DFT results

Within r²SCAN, the (100) surface of AlTiNbO6 (space group P42nm) (ending in 3 O over AlTiNb, from the bulk band edges) is found to have an EA of 5.51 eV.

A V_Sn center in Ti₂SnO₆ (space group P3̄1m, #162) was studied in r2SCAN with HSE06 band edges (remark: further charges may be stable), where its number of unpaired spins in charge state +2 equals 0.00, its number of unpaired spins in charge state +1 equals 1, its number of unpaired spins in charge state 0 equals 2 and its number of unpaired spins in charge state -4 equals 0.00.

A Hᵢ center in wurtzite gallium antimonide (defect formation energy minimized over growth conditions) was studied in r2SCAN+rVV10 with HSE06 band edges, where its E_f(q = +1, EF = E_VBM) equals 1.87 eV and its E_f(q = -1, EF = E_VBM) equals 2.12 eV.

Within r²SCAN, the (100) surface of In3Sn (space group P4/mmm) (ending in InSn over 2 In) is found to have an E_vac − EF of 4.03 eV.

Within HSE06, the (331) surface plane of antifluorite magnesium silicide (Mg-terminated, with Si beneath, from the bulk band edges) is found to have a valence band maximum below the vacuum level of 3.89 eV.

Within r2SCAN+rVV10 with HSE06 band edges, a Mn_Mo center in 2H-molybdenum sulfide selenide (space group P6₃mc, #186) is found to have a zero-phonon line for hole capture in charge state -1 of 0.87 eV, an E_rel (h⁺ capture at q = -1) of 0.06 eV, a photoluminescence peak energy for radiative recombination of a valence-band hole with the defect in charge state -1 of 0.81 eV and an emission bandwidth at 300 K for hole capture by a center of charge -1 of 0.13 eV.

A dilute Al solute in Ti4ON3 (space group Pm-3m) was studied in r²SCAN (remark: it replaces Ti; with a chemical potential of -1.0 eV for the replaced atom), where its enthalpy of solution from the pure element equals 0.29 eV.

A configurationally random alloy of Ni₀.₃₇₅Mg₀.₆₂₅TiO₃ (space group R3̄, #148) was studied in r2SCAN+U, where its mixing energy equals -1.1 meV atom⁻¹, its regular-solution coefficient of the mixing energy equals -0.024 eV per shared site, its volumetric mass density equals 4.33 g/cm3 and its (V − V_Vegard)/V_Vegard equals 0.0 %.

Li2Sn(BO3)2 (space group P-3) was studied in r2SCAN+rVV10, where its energy per unit area required to peel a layer from the bulk equals 16.2 meV/Å^2, its exfoliation energy E_exf equals 30 meV atom⁻¹ and its exfoliation energy for a more favorable stacking order equals 39.5 meV/Å^2.

Within r²SCAN, a configurationally random alloy of Ru₀.₂₅Ti₀.₇₅ (space group P6₃/mmc, #194) (remark: The cell didn't keep the structure that is given, since the atoms of one kind of site moved 0.43 Å together, its atoms lie 0.42 Å (rms) from their sites and it was strained by 11%, so its values are those of a distorted form) is found to have an E_form of -0.28 eV atom⁻¹.

Within r2SCAN with HSE06 band edges, a Fe_Ga center in beta-gallium oxide (on the 4i (0.34, 0, 0.19) site) is found to have a number of unpaired spins in charge state +2 of 3, a number of unpaired spins in charge state +1 of 2, a number of unpaired spins in charge state 0 of 5 and a number of unpaired spins in charge state -1 of 4.

A Sm_Ca center in orthorhombic dicalcium germanide (4c site (0.15, 0.25, 0.58)) was studied in r2SCAN with HSE06 band edges (remark: 4f levels left out), where its E(+1/0) - E_VBM equals 0.73 eV and its E_CBM - E(+1/0) equals 0.01 eV.